Simulation summary

According to ωB97M-V//r²SCAN+rVV10, the reaction Sc* + F* + iPrOH(g) → Sc(OiPr)* + HF(g) at a top Sc atom (originally bonded to 5 F) on fivefold-coordinated site on ScF₃(100) (surface unit cell of 1.62 nm²) (remark: not checked against measurements; includes a rearrangement of the surface) has a reaction energy of the ligand's uptake of 0.22 eV.
According to RPBE//rev-vdW-DF2, Sc(acac)3 adsorbed on Al/Sc-terminated Al3Sc(111) precovered with 10.3 Sc per nm² (2.03 nm² cell, acac: acetylacetonate) (remark: the same calculation in rev-vdW-DF2 missed its lab check on clean surfaces; the surface itself rearranges; it may split as it lands) has an adsorption energy (negative if bound) of -6.43 eV.
According to r²SCAN+rVV10, a Cl atom (bonded to 2 Hf of the surface) of reacted Si2Cl6 (split into Cl5FSi2 (with F from the slab, on Hf) and Cl (on Hf)) on F/a-HfO₂ at 6.7 F atoms nm⁻² (at a coverage of 0.84/nm²) (remark: one small patch, and a learned potential made the glass; the surface is metastable, as it has a lower form; other products may be lower) has a shortest bond length Cl-Hf (to the surface) of 2.58 Å, a longest bond length Cl-Hf (to the surface) of 2.76 Å and a height above the adsorbate-free surface's top heavy atom of -1.1 Å.
At the rev-vdW-DF2 level, a cluster of 5 antimony atoms on a silanized, (101)-oriented α-cristobalite SiO₂ substrate with 2.4 trimethylsilyloxy and 2.4 OH groups per square nanometre (lowest-energy structure found, unreacted with the surface) (remark: the same calculation in r2SCAN+rVV10 missed its lab check; an atom lies within the surface; includes the cost of raising sunken adatoms to the surface) shows a binding energy per atom against isolated adatoms (positive if bound) of 2.14 eV.
At the r²SCAN+rVV10 level, the reaction Hf-N + HCl → Hf-Cl + H-N of one molecule with one Hf-N bond in non-crystalline Hf₂Si₂O₅N₂ (at one 2.06 Å bond picked for a low product, with the attacked Hf bonded to 5 O and 1 N, and the leaving N to 1 Si and 2 Hf at angles of 100° and 120° to the bond) (remark: a learned potential made the glass; the molecule falls apart with no barrier; the attacked bond doesn't fully break) shows a computed gap of the cell at Γ (in the product) of 3.77 eV.
According to DFT-r2SCAN, an H atom (of a hydroxyl; nearest O at 0.981 and 1.99 Å; its O has In at 2.19 Å (which has 6 O), In at 2.23 Å (6 O), Ga at 2.24 Å (6 O)) at interstitial H (charge -1; as a hydroxyl; nearest metals Ga at 2.6 Å, In at 2.7 Å, In at 2.7 Å, In at 2.8 Å and Ga at 3.0 Å) in amorphous InGaO_x (In/Ga = 2/1) (remark: such values missed their lab check, which had only other elements; a learned potential made the glass; it may ionize in a larger cell; metals trap two of the electrons, and in HSE06 such forms are almost never as stable as charge +1) has a quadrupole coupling C_Q of ²H of 0.249 MHz and a field-gradient asymmetry η of 0.04.
At the BEEF-vdW on rescaled rev-vdW-DF2 geometries level, near-surface outward diffusion of atomic Cl in the Si-terminated PtSi(011) slab (axes b < a < c, 1.3 Cl atoms/nm², from its most stable site 2.37 to 4.73 Å deep to that on the surface) (remark: not checked against measurements; metastable, as a structure with a displaced host atom lies lower; the saddle leads to a state with a displaced host atom; not the effective barrier, as the route passes a lower minimum that would trap the atom) shows an energy of the saddle point relative to the starting site (without zero-point energy) of 0.19 eV.
At the r²SCAN-D4 on a saddle from the learned potential OrbMol-v2 level, the oxidative addition reaction RuCl₂(CO)₂ + HI → RuHCl₂I(CO)₂ in the gas phase (remark: not checked against measurements; DFT didn't confirm this saddle) shows a transition-state electronic energy relative to the separated reactants (singlet path, step 2 of 2) of 34.5 kJ/mol.
According to HISS, an O vacancy with added 2 H near the interface of SiO2 on Si0.75Ge0.25(110) strained to Si (0.3 Å into the amorphous SiO2 from interface 1) (remark: one site in one model; shallow levels aren't counted) has a stable charge across the gap of Si0.75Ge0.25 of 0.00 e.
According to ωB97M-V//r²SCAN+rVV10, the reaction O-H* + Sn(NMe2)4 → O-Sn(NMe2)3* + HNMe2 (first ligand exchange) on hydroxylated anatase-phase TiO₂ (001), terminal OH site density 4.7 per nm² (surface cell area 1.28 nm²) (remark: not checked against measurements; other bonds change too) has a reaction energy (from the separated reactants to the separated products) of -1.68 eV, a reaction energy (from the separated reactants to the adsorbed products, before desorption) of -2.16 eV and a desorption energy of the gaseous product of 0.47 eV.
According to PBEsol ΔSCF on r²SCAN geometries, a vacancy of Zn next to a vacancy of Zn in zinc-blende ZnS (space group F-43m) (charge -2, atom: Zn with 3 S at 2.25 to 2.28 Å, 4.1 Å from the defect) (remark: such values missed their lab check, which had only other elements) has a core-level Zn 2p binding-energy shift (relative to the perfect crystal) of 0.15 eV.
According to ωB97X-D3(BJ), the gas-phase abstraction pathway from IrH(CO)₄ + Cl to Ir(CO)₄ + HCl has a reaction entropy at 298 K and 1 bar of 21.0 J/(mol K) and a zero-point contribution to the reaction enthalpy of -4.9 kJ/mol.
According to binary-encounter-Bethe (BEB) theory on G0W0 levels//ωB97X-D3(BJ), gaseous Se(OH)(OtBu) (name: (tert-butoxo)(hydroxo)selenium) (remark: not checked against measurements) has an electron-impact ionization rate coefficient (Maxwellian electrons, kT = 2 eV) of 5.2e-16 m³/s, an electron-impact ionization rate coefficient (Maxwellian electrons, kT = 3 eV) of 3.9e-15 m³/s, an electron-impact ionization rate coefficient (Maxwellian electrons, kT = 5 eV) of 2.5e-14 m³/s and an electron-impact ionization rate coefficient (Maxwellian electrons, kT = 10 eV) of 1.3e-13 m³/s.
According to optB88-vdW//rev-vdW-DF2, the reaction Co(EtCp)* → Co* + (EtCp)* on Co/Si-terminated CoSi2(110) (remark: this method puts whole depositions too far uphill) has a reaction energy (each species adsorbed separately) of -0.13 eV.
At the ωB97X-D3(BJ) level, the reactant complex of the gas-phase ligand exchange NbBr5 + SiH(CH3)3 → NbHBr4 + SiBr(CH3)3 (singlet) shows a Si-Br distance (bond that the reaction forms) of 3.71 Å and a Si-Br Mayer bond order (bond that the reaction forms) of 0.00.
According to DFT-r2SCAN, polar orthorhombic (Pca21) Hf₀.₅Zr₀.₅O₂ with Ca on 3.12% of the cation sites and W on 3.12% of the cation sites (at zero stress, one Hf₁₅Zr₁₅CaWO₆₄ SQS realization, spatially uniform switching, roles of polar and spacer layers exchanged) (remark: not checked against measurements) has a switching barrier of 47.9 meV per formula unit, an energy of the reversed state relative to the start, with the dopants left in place of 0.4 meV per formula unit and a spontaneous polarization (half the charge switched along c) of 50.5 μC/cm².
At the DFT-HSE06 level, the C-for-Si substitution in the near-interface region of the Al₂O₃/4H-SiC(0001) stack (Al₂O₃ on carbon-face (000-1) 4H-SiC, site in the SiC 0.6 Å away from interface 2, with 4 nearest-neighbour C) (remark: one site in one model; includes a wider rearrangement of the stack; this method missed its lab check) shows a transition level above valence band of 4H-SiC (+2/+1) of 1.56 eV, a transition level below conduction band of 4H-SiC (+2/+1) of 1.58 eV, a transition level above valence band of amorphous Al2O3 (+2/+1) of 4.02 eV, a transition level below conduction band of amorphous Al2O3 (+2/+1) of 1.42 eV, a transition level above valence band of 4H-SiC (+1/-1) of 1.57 eV and a transition level below conduction band of 4H-SiC (+1/-1) of 1.57 eV.
At the binary-encounter-Bethe (BEB) theory on G0W0 levels//ωB97X-D3(BJ) level, gaseous InH(NEt2) (name: (diethylamido)hydridoindium) (remark: not checked against measurements) shows a total electron-impact ionization cross section at 50 eV of 18.9 Å², a total electron-impact ionization cross section at 70 eV of 19.8 Å², a total electron-impact ionization cross section at 100 eV of 19.2 Å², a total electron-impact ionization cross section at 200 eV of 15.3 Å², a total electron-impact ionization cross section at 500 eV of 9.07 Å² and a total electron-impact ionization cross section at 1000 eV of 5.53 Å².
According to rev-vdW-DF2, the band of the twist of GeH2 bonded to Ge and Si (one mode per cell) at the reacting site after the step Ge2H6(g) → Ge2H5* + H* (at two bonded surface atoms (bare Si and bare Si)) on Si(110) slab with H atoms on the remaining surface sites (1.3 nm² supercell) (remark: not checked against measurements; the product may have lower forms) has an infrared intensity (per cell, field normal to the surface) of 6.8 km/mol.
At the RPBE level, Cl interface diffusion at the Rh(111) ∥ α-Al₂O₃(0001) CSL interface (Al-terminated) (commensurate 3:1 interface supercell, rotated 30°, Al₂O₃ strained -2.2%/-2.2%) (remark: the same calculation in r2SCAN missed its lab check; an idealized interface; the cell's two interfaces act on each other across the thin layer) shows an energy of the substitutional Cl above the most stable state of Cl there of 0.75 eV and an energy of the pair of substitutional Cl and a vacancy on Rh sites above the most stable state of Cl there of 0.00 eV.
According to r²SCAN+rVV10 on rev-vdW-DF2 geometries, an ordered monolayer of the silanetriol C12H12O3Si (O-H* + R-Si(OH)3 → O-Si(OH)2R* + H2O, R = biphenyl-4-yl) on 4H-SiC(0001), with one OH on each top Si atom (remark: not checked against measurements; on the hexagonally stacked one of this polytype's two terraces; the silanes aren't cross-linked; a small difference, which magnifies errors; at one density or more, a packing that reacted further is lower, so the layer may not last) has a reaction energy per added molecule (on going from 4.07 to 4.88 per nm², negative if favourable) of 4.6 eV.
According to r²SCAN+rVV10, GaN(10-10) with one NH₂ on each top Ga and one H on each top N, with adsorbed ZrCl₄ (molecular adsorbate, areal density 1.01 nm⁻²) has a shortest bond from adsorbate Zr to surface N of 2.35 Å, a shortest hydrogen bond (N-H···Cl, from the surface's H to the acceptor) of 2.46 Å and a largest change in Zr-Cl bond length on adsorption of 0.143 Å.
At the PBEsol on HSE06 geometries level, K_Al in wurtzite aluminum nitride (charge -1, spin 1/2, about Cs symmetry, nucleus: N with 4 Al at 1.86 to 1.90 Å, 2.73 Å from the atom with the most spin, mean of 2 alike) shows an isotropic ¹⁴N hyperfine coupling a of 2.81 MHz, an axial ¹⁴N hyperfine coupling b (A∥ = a + 2b) of 2.86 MHz, a quadrupole coupling eQVzz/h of ¹⁴N of -0.21 MHz and a net spin on the atom (in its Voronoi cell) of 0.051 electrons.
According to binary-encounter-Bethe (BEB) theory on G0W0 levels//ωB97X-D3(BJ), gaseous Pd(OH) (name: hydroxopalladium) (remark: not checked against measurements) has a total electron-impact ionization cross section at 70 eV of 9.33 Å², a total electron-impact ionization cross section at 100 eV of 9.29 Å², a total electron-impact ionization cross section at 200 eV of 7.78 Å², a total electron-impact ionization cross section at 500 eV of 4.82 Å² and a total electron-impact ionization cross section at 1000 eV of 2.98 Å².
According to r²SCAN with half a core hole, an O atom (neighbours Ga at 1.82 Å (which has 4 O), Ga at 1.86 Å (5 O), Ga at 2.16 Å (5 O)) in amorphous Ga₂O₃ (a-Ga₂O₃) (defect-free melt-quenched model 6, after rearrangement to a lower-energy configuration, 1 eV broadening, energies calibrated against the measured peak of ZnO) (remark: not checked against measurements; a learned potential made the glass) has a peak cross-section of the O K-edge absorption (1st of 2 peaks) of 0.93 Mb and a peak cross-section of the O K-edge absorption (2nd of 2 peaks) of 0.94 Mb.
At the r²SCAN with semicore states level, an O atom (bonded to 4 In at 2.11 to 2.24 Å) in amorphous InZnO_x (In/Zn = 1/3) (quenched sample no. 6, free of defects) (remark: such values missed their lab check; a learned potential made the glass) shows a quadrupole coupling C_Q of ¹⁷O of 2.21 MHz.
According to scalar-relativistic r²SCAN, a neutral Os atom interacting with a neutral Ir atom in vacuum (lowest-energy electronic state found) has an energy of the next electron configuration found above the lowest (1.8 Å apart) of 0.05 eV and an energy of the next electron configuration found above the lowest (2 Å apart) of 0.39 eV.
At the LAK on r²SCAN geometries level, an O atom (bonded to 2 In and 1 Ga at 1.84 to 2.18 Å) in amorphous In-Ga oxide (In:Ga = 1:1) (defect-free, quenched sample 5) (remark: such values missed their lab check; a learned potential made the glass) shows a quadrupole coupling C_Q of ¹⁷O of 6.05 MHz.
According to r²SCAN on r²SCAN+rVV10 geometries, one Ne atom in non-crystalline InGaZnO₄ (deepest energy well in a single cell, centered 1.12 Å from the closest atom of the undisturbed matrix, with a closest contact of 2.58 Å between Ne and O) (remark: not checked against measurements; a learned potential made the glass; bonds of the glass change) has a solution energy (from the free gas, negative if bound) of 0.62 eV.
At the r²SCAN ΔSCF on HSE06 geometries level, a Ga atom (bonded to 3 N at 1.95 to 2.00 Å; 1.9 Å from the defect's centre; 4.1 Å into the GaN from the interface at the N face (000-1) of GaN) at an N vacancy (charge 0; spin moment 1 μB; 3.6 Å into the GaN from the interface at the N face (000-1) of GaN) in a stack of coherently strained Al₀.₂₅Ga₀.₇₅N on GaN(0001) (remark: atoms' shifts narrowly missed their lab check; one small model of the interface; the alloy is an ordered stand-in; the mean of any spin-split line; includes a move of the unpaired electrons, which photoemission may not show) shows a core-level Ga 2p binding-energy shift (relative to the mean line inside the GaN without the defect) of -0.25 eV.
At the HSE06 on r²SCAN geometries level, an O atom (bonded to 1 In and 2 Ga; 3.03 Å from the defect) at an O vacancy (charge +2; the missing O was bonded to 3 Ga; nearest metals Ga at 1.6 Å, Ga at 2.3 Å, Ga at 3.0 Å, Ga at 3.2 Å and Ga at 3.3 Å) in amorphous 1:4:1 indium-gallium-zinc oxide (remark: such values missed their lab check; a learned potential made the glass; includes a lasting rearrangement of the glass) shows a quadrupole coupling C_Q of ¹⁷O of 4.77 MHz.
At the harmonic transition-state theory on r²SCAN+rVV10//rev-vdW-DF2 level, Rh(100): cyclo[CH₂CH₂CH₂CHCH]* → cyclo[CH₂CH₂CHCHCH]* + H* (remark: the same calculation in rev-vdW-DF2 missed its lab check on barriers) shows a log10 of the forward rate constant in s⁻¹ (200 °C) of 11.1, a log10 of the forward rate constant in s⁻¹ (300 °C) of 11.5, a log10 of the forward rate constant in s⁻¹ (400 °C) of 11.7, a log10 of the backward rate constant in s⁻¹ (300 °C, per site at unit coverages) of 6.4 and a log10 of the reaction probability per collision from the gas (300 °C) of 0.0.